CoZrSi [P4/nmm], (100) facet, 5.6 Å slab by r2SCAN meta-GGA → mean nearest-neighbour distance 2.386 angstrom, vertical distance between the film's topmost and bottommost nuclei 3.889 angstrom, minimum atomic pair distance r_min 2.236 angstrom
Mo5Nb4Ti [P4/mmm], (110) facet, 4.5 Å slab by HSEsol → calculated energy gap 0.00 eV